DFT results

| formula | case | theory | remark | result |
|---|---|---|---|---|
| amorphous InGaZnO4 | O atom (bonded to 1 In, 1 Ga and 1 Zn; 3.21 Å from the defect) at interstitial H (charge +1; as a hydroxyl; nearest metals Zn at 2.4 Å, In at 2.7 Å, In at 2.9 Å, Zn at 2.9 Å and In at 2.9 Å) | DFT (r2SCAN) | not checked against measurements; a learned potential made the glass; includes a lasting rearrangement of the glass; without the cell's charged background, about 0.2 eV higher per unit of positive charge; with the core hole its sign may differ | initial-state chemical shift of the O 1s binding energy from its mean in the defect-free film -0.23 eV; O 1s binding energy shift in the initial-state approximation, relative to the same atom without the defect -0.01 eV |
| short-circuited Al(111)/wurtzite Ga0.67Sc0.33N(0001)/Al(111) capacitor | 8 cation planes thick, ordered alloy with zigzag chains of the rarer cation, fcc Al strained to fit the film, single domain, at the interface that the polarization points away from | r2SCAN+rVV10 | not checked against measurements; an electrode reconstructed; an interface reacted | areal number density of film Sc to electrode Al contacts 14.1 per nm²; min. contact length (film Sc to electrode Al) 2.86 Å; mean interfacial bond length between film Sc and electrode Al 3.15 Å |
| CHCHCHC(C)C* dissociation into CHCHCH* and CCC* on the Ni/Si-terminated NiSi(111) surface | - | r2SCAN+rVV10//rev-vdW-DF2 | the same calculation in rev-vdW-DF2 missed its lab check | activation barrier relative to the adsorbed reactant 0.81 eV |
| polar orthorhombic (Pca2_1) Hf0.5Zr0.5O2, Nb on 12.5% of cation sites, compensating cation vacancies on 3.12% of cation sites | stress-free, one quasi-random Zr14Hf13Nb4O64 cell, uniform polarization reversal with oxygen crossing the cation planes, through Pbcm | HSE06 on r2SCAN+rVV10 geometries | - | calculated band-gap energy (at the transition state) 4.5 eV |